First-principles data

rev-vdW-DF2//r2SCAN+rVV10 gives the reaction O-H* + MoO2Cl2 → O-MoO2Cl* + HCl at a full inhibitor layer of ethanol (bound by EtOH + OH* → C2H5O* + H2O; 5.4 per nm²) on OH-terminated amorphous Al2O3 (7.2 OH nm⁻²) (in-plane cell area 1.11 nm²) (remark: not checked against measurements; one patch of a glass that a learned potential made; the slab has a lower form) an apparent activation energy relative to the separated reactants of -0.05 eV, an activation barrier from the adsorbed state of 0.60 eV, a reaction energy from the separated reactants to the adsorbed products of -0.09 eV and a reaction energy including product desorption, relative to the separated reactants of -0.39 eV.
ωB97M-V//r2SCAN+rVV10 gives the reaction O-H* + HfCl4 → O-HfCl3* + HCl at a full inhibitor layer of acetic acid (bound by AcOH + OH* → C2H3O2* + H2O; 0.7 per nm²) on methylated amorphous SiO2 (a model of SiOCH), with 2.8 Si-CH3 and 1.4 OH per nm² (1.45 nm² cell) (remark: not checked against measurements; one patch of a glass that a learned potential made; the slab may have a lower form) an apparent activation energy relative to the separated reactants of 0.27 eV, an activation barrier from the adsorbed state of 1.33 eV, a transition-state energy difference between the inhibited and uninhibited surfaces (inhibited − uninhibited, each at its best site) of 0.50 eV, a reaction energy from the separated reactants to the adsorbed products of -0.01 eV and a reaction energy including product desorption, relative to the separated reactants of 0.23 eV.